Simulation summary

A complex of hydrogen at an interstitial site and silicon-site arsenic (H_{i}–As_{Si}) in low quartz (O2Si) (defect charge -1, electron spin 1/2, point symmetry ~C1) was studied in r2SCAN on HSE06 geometries (remark: this charge is never the stable one), where its net spin on all the As atoms equals 0.67 electrons, its net spin on all the H atoms equals 0.01 electrons, its net spin on all the O atoms equals 0.30 electrons and its net spin on all the Si atoms equals 0.02 electrons.